At the PBEsol level, Ba2Sr2Cd4Si3Ge [I4mm] shows a density of states within about 0.4 eV of the Fermi level of 0.265 states/eV per atom, a shear modulus (Hill average) of 27.54 GPa, a Young's modulus (Hill average) of 68.12 GPa, an elastic constant C11 of 86.57 GPa, an elastic constant C12 of 16.39 GPa and an elastic constant C13 of 28.42 GPa.